With r2SCAN, we obtain for S substituting for Si at the coincidence interface of Si-terminated CoSi2(111) with Ru(0001) (one solute atom per 0.86 nm², matched at 7:13 surface cells, rotated by 5.2°, Ru strained by 2% and 2%) (remark: not checked against measurements; an idealized interface, with no sites tried inside the Ru; the conductor would break within itself first) a free-surface segregation energy from a substitutional site in bulk CoSi2 (negative if bound) (solute on the Ru fracture surface) of -2.41 eV.

Calculations on Sb substituting for Si at the coincidence interface of Si-terminated CoSi2(111) with Si-terminated 3C-SiC(111) (one solute atom per 1.10 nm², matched at 9:13 surface cells, rotated by 13.9°, SiC strained by 1.5% and 1.5%) with r2SCAN (remark: not checked against measurements; an idealized interface, with no sites tried inside the SiC) yield a ΔE$_{FS}$ of a substitutional solute, bulk CoSi$_2$ site to CoSi$_2$ fracture surface (negative if bound) of -2.43 eV.

Calculations on S substituting for Co at the coincidence interface of Si-terminated CoSi2(111) with β-Si3N4(0001) (one impurity atom per 0.49 nm², near-coincidence match of 4:1 surface cells, in-plane rotation 0°, misfit accommodated by straining Si$_3$N$_4$ -1.2% and -1.2%) with r2SCAN (remark: not checked against measurements; an idealized interface, with no sites tried inside the Si3N4; the fracture surfaces are metastable) yield a ΔE$_{FS}$ of a substitutional solute, bulk CoSi$_2$ site to CoSi$_2$ fracture surface (negative if bound) of -1.80 eV.

With r2SCAN, we obtain for S substituting for Si at the coincidence interface of Si-terminated CoSi2(111) with Ti(0001) (one solute atom per 0.86 nm², matched at 7:12 surface cells, rotated by 10.9°, Ti strained by -2.2% and -2.2%) (remark: not checked against measurements; an idealized interface, with no sites tried inside the Ti; the partner has distorted; the fracture surfaces are metastable; the host has moments that may be an artifact; the interface was relaxed in a higher electronic state; the conductor would break within itself first) a free-surface segregation energy from a substitutional site in bulk CoSi2 (negative if bound) (solute on the Ti fracture surface) of -2.99 eV.

With r2SCAN, we obtain for S substituting for Si at the coincidence interface of Si-terminated CoSi2(111) with bcc Ta(110) (one impurity atom per 1.22 nm², near-coincidence match of 5:8 surface cells, in-plane rotation 24.7°, misfit accommodated by straining the tantalum 0.5% and -1.5%) (remark: not checked against measurements; an idealized interface, with no sites tried inside the Ta; the conductor would break within itself first) a ΔE$_{FS}$ of a substitutional solute, bulk CoSi$_2$ site to CoSi$_2$ fracture surface (negative if bound) of -2.03 eV.

With r2SCAN, we obtain for S substituting for Co at the coincidence interface of Si-terminated CoSi2(111) with Ta-terminated WC-type TaN(0001) (one impurity atom per 0.86 nm², near-coincidence match of 7:12 surface cells, in-plane rotation 10.9°, misfit accommodated by straining TaN -2.2% and -2.2%) (remark: not checked against measurements; an idealized interface, with no sites tried inside the TaN; the conductor would break within itself first) an impurity segregation energy to the cleaved TaN face from substitutional solution in bulk CoSi$_2$ (negative favours segregation) of -4.36 eV.